Calculated properties

Cu₃AuAg₈ [C2/m] was studied in DFT (PBEsol), where its formation energy equals 0.1 eV per atom.

SiGe₃O₈ [P1] was studied in DFT (PBEsol), where its formation energy equals -1.9 eV per atom.

Pb₇ZnTe₈ [Pmmm] was studied in hybrid DFT (HSE06), where its formation energy equals -0.4 eV per atom.

Sc₂ZrGaO [P4/mmm] was studied in hybrid DFT (HSE06) (remark: doubtful: it includes the strain energy of another functional's geometry), where its formation energy equals -1.5 eV per atom.

Ra₂CdSeO₆ [Fm-3m] was studied in hybrid DFT (HSE06), where its formation energy equals -1.6 eV per atom.

Within hybrid DFT (HSE06), TiTa₂Cr [P4/mmm] is found to have a formation energy of 0.3 eV per atom.

Y₃CuSnS₇ [P6₃] was studied in PET-MAD-S 1.6 (machine-learned potential), where its formation energy equals -1.7 eV per atom.

Pt₅Pd₃ [R-3m] was studied in DFT-LDA (remark: doubtful: it includes the strain energy of another functional's geometry), where its formation energy equals 0.0 eV per atom.

AuCu₂AsTe₄ [I-42m] was studied in DFT (r2SCAN), where its formation energy equals 0.0 eV per atom.

Rb₂NbSeBr₃Cl₂ [Fmm2] was studied in hybrid DFT (HSE06), where its formation energy equals -1.5 eV per atom.

Within DFT-LDA, Ca₂PtGaN [P4/mmm] is found to have a formation energy of -0.7 eV per atom.

SrMg3Si2 [Pn-3m] was studied in hybrid DFT (HSE06) (remark: doubtful: it includes the strain energy of another functional's geometry), where its formation energy equals -0.1 eV per atom.

Within DFT-LDA, In₂BNP₂ [Cm] is found to have a formation energy of -0.2 eV per atom.

In₂Ga₃BP₆ [Pmm2] was studied in BEEF-vdW (remark: doubtful: it includes the strain energy of another functional's geometry), where its formation energy equals -0.2 eV per atom.

Within DFT-LDA, CaCl2 [Pbcn] is found to have a formation energy of -2.6 eV per atom. In the lab, CaCl2 (Pnnm) shows a formation enthalpy of -795 kJ/mol, or -2.75 eV/atom (standard enthalpy, from Born-Haber cycle data).

Within hybrid DFT (HSE06), Ga3AlN3As [P3m1] is found to have a formation energy of -0.3 eV per atom.